DFT results

Q: What does HISS give for a near-interfacial germanium vacancy in a SiO2/Si0.75Ge0.25 heterostructure ((001) orientation, Si0.75Ge0.25 strained to match Si) (6.3 Å into the Si0.75Ge0.25 from interface 1, at a site bonded to 1 Ge + 3 Si, Fermi level at the VBM of Si0.75Ge0.25, against Ge) (remark: one site in one model; not checked against measurements)?
A: The defect formation energy E_f for q = 0 is 4.51 eV and the defect formation energy E_f for q = -1 is 5.03 eV.

Q: What does optB88-vdW//r²SCAN+rVV10 give for the reaction [S]* + Hf(NMe2)4 → NMe2* + [S]Hf(NMe2)3* (Hf(NMe2)4 = tetrakis(dimethylamido)hafnium) at a full inhibitor layer of benzenethiol (bound by PhSH → C6H5* + S* + ½ H2; 2.0 per nm²) on clean tungsten (110) surface (1.48 nm² cell) (remark: not checked against measurements; an unconfirmed saddle)?
A: The apparent barrier (transition state vs. separated reactants) is 0.75 eV and the activation barrier relative to the adsorbed state is 1.87 eV.

Q: What does scalar-relativistic r²SCAN give for the Li–Tl pair (neutral atoms, isolated) (lowest electronic state found, positive if the Tl end is positive)?
A: The dipole moment at a separation of 0.9 Å is -3.12 D, the dipole moment at a separation of 1 Å is -2.74 D, the dipole moment at a separation of 1.1 Å is -2.46 D, the dipole moment at a separation of 1.2 Å is -2.28 D, the dipole moment at a separation of 1.3 Å is -2.18 D and the dipole moment at a separation of 1.4 Å is -2.14 D.

Q: What does r²SCAN give for a Zn atom (bonded to 5 O; 3.52 Å from the defect) at interstitial H (charge -1; as H on metal; nearest metals Ga at 1.6 Å, Zn at 2.1 Å, In at 3.1 Å, Zn at 3.2 Å and In at 3.3 Å) in amorphous In-Ga-Zn oxide (In:Ga:Zn = 3:1:2) (remark: not checked against measurements; a learned potential made the glass; usually not the lowest form at this charge; includes a lasting rearrangement of the glass; without the cell's charged background, about 0.2 eV higher per unit of positive charge; with the core hole its sign may differ)?
A: The Zn 1s XPS binding energy shift (initial-state approximation) referenced to the mean of all Zn sites in the defect-free film is -0.21 eV and the change in the atom's initial-state Zn 1s binding energy on introducing the defect is -0.23 eV.

Task: estimate the BEEF-vdW on rev-vdW-DF2 geometries result for an ordered monolayer of the thiol C8H18S (R-SH → RS* + H*, R = octyl, H* on a surface anion) on bare (0001) surface of α-Al2O3 (2.56 molecules per nm², 1 per cell) (remark: not checked against measurements).
Answer: energy change per molecule on reaction of the gas with the uncoated surface (negative if energy is released) -1.78 eV

Q: What does r²SCAN+rVV10 give for a substrate-free HfO2 film with a thickness of 6 cation layers, cut parallel to the (001) plane of the polar Pca21 crystal (polar axis c, with 1 × (NH2⁻ added on the positive face and H⁺ added on the negative face) per 26 Å² cell) (remark: not checked against measurements)?
A: The film-center polar displacement along the bulk polar direction divided by the bulk polar displacement is 110 %, the modulus of the in-plane polar displacement u_IP (cations relative to anions, slab centre) is 0.009 angstrom and the cation off-centring towards the positive face, measured relative to the anions at the film centre is 0.316 angstrom.

Task: estimate the B2GP-PLYP-D3(BJ)//ωB97X-D3(BJ) result for MoF2Cl2⁻ formation by electron attachment to gas-phase MoF3Cl2 with loss of a neutral fluorine atom (remark: not checked against measurements).
Answer: minimum energy thermochemically required for the reaction at 0 K 1.19 eV

Q: What does ωB97M-V//ωB97X-D3(BJ) give for gaseous Ir(PH3)⁻ (triplet, anion of: (phosphine)iridium) (remark: the singlet is spin-contaminated, so the true gap is probably about twice this; a ground state's spin is unsure)?
A: The singlet–triplet splitting ΔE_ST (singlet minus triplet, no ZPE) is 0.07 eV.

Task: estimate the HISS + transition-state theory with r²SCAN prefactors result for vacant O site in amorphous In–Ga oxide (In:Ga = 2:1) (mean over samples) (remark: a learned potential made the glass; not checked against measurements).
Answer: E_a of defect diffusion in charge state +2, 100–400 °C 1.54 eV

Task: estimate the HSE06 ΔSCF on r²SCAN+rVV10 geometries result for a surface Zn atom (bonded to 3 O, and to F of the adsorbate; 1.6 Å below the adsorbate-free surface's top heavy atom) beside intact adsorbed BF3 on bare non-crystalline InGaZnO4 (coverage 0.86 per nm²) (remark: its lab check passed, but had no case like this; one small patch, and a learned potential made the glass; its calibration, in a metal, may not carry over).
Answer: Zn 2p3/2 binding energy (referenced to the vacuum level of the adsorbate-free surface, calibrated to one measured line) 1027.84 eV

Task: estimate the r²SCAN-D4//ωB97X-D3(BJ) result for the gas-phase dissociative electron attachment e⁻ + BMe2(OSiMe3) → BMe2⁻ + OSiMe3 (remark: not checked against measurements).
Answer: minimum energy thermochemically required for the reaction at 0 K 6.22 eV

Q: What does rev-vdW-DF2//r²SCAN+rVV10 give for the removal of one surface atom as GeF2(g) on bare buckled-dimer Ge(100), p(2×2) cell, following fluorine adsorption to 12.5 × 10¹⁴ cm⁻² (1.28 nm² cell) (remark: not checked against measurements; a rebuilt layer, which a real surface needn't reach; an upper bound)?
A: The lowest removal energy found among the sites, with any ligands supplied by the surface is 0.90 eV.

Q: What does harmonic transition-state theory on optB88-vdW//rev-vdW-DF2 give for the surface reaction CH3CC_ads → CH3C_ads + C_ads over Ru(0001) (remark: the same calculation in rev-vdW-DF2 missed its lab check on barriers)?
A: The decadic logarithm of the forward rate coefficient in s⁻¹ at 200 °C is 3.2, the decadic logarithm of the forward rate coefficient in s⁻¹ at 300 °C is 4.9, the decadic logarithm of the forward rate coefficient in s⁻¹ at 400 °C is 6.1 and the base-10 logarithm of the per-site reverse rate constant in s⁻¹ at 300 °C and unit coverages is 1.3.

Q: What does r²SCAN-D4/SMD//B3LYP-D4 give for aqueous-phase Si–H bond breaking induced by F⁻ in the Si(SiH3)F2–H cluster representing Si (3 further explicit waters, etchant at 1 mol/L, associative path) (remark: this method missed its lab check)?
A: The Gibbs free energy of activation ΔG‡ at 25 °C for the greatest climb from the reactants or any previously reached minimum (whether or not on the path) is 86.7 kJ mol⁻¹ and the log10(k_Eyring/s⁻¹) per bond at 25 °C with 1 mol/L etchant is -2.4.

Task: estimate the rev-vdW-DF2 result for Mo_2 on Cl-terminated Si(100)-(2×1), one Cl per dimer atom (lowest form found, including any reaction with the surface) (remark: the same calculation in r2SCAN+rVV10 missed its lab check; may include a change of the surface itself; it reacts with the surface, and a lower structure may well be missing).
Answer: E/atom above the bulk metal 1.98 eV and per-atom atomisation energy of the adsorbed cluster into gas-phase atoms, leaving the clean slab 4.78 eV

Task: estimate the PBE0-D3(BJ) result for the gas-phase reaction SiMe3(OEt) → SiMe3(OH) + C2H4 (remark: not checked against measurements).
Answer: molar enthalpy of reaction, Δ_rH_m, at 298 K 69.3 kJ mol⁻¹ and entropy of reaction at 298 K and 1 bar 158 J/(mol K)